With the study of a defect in HSE06 (on r²SCAN+rVV10's structures), we obtain for H at an interstitial site in rhombohedral La1 Na3 O3 (space group R-3) an interstitial H donor level below the CBM (HSE06) of 0.98 eV, a HSE06 defect acceptor level above the VBM of 3.35 eV and a HSE06-calculated depth ΔE of the deepest defect level from the closer of E<sub>c</sub> and E<sub>v</sub> of 0.98 eV.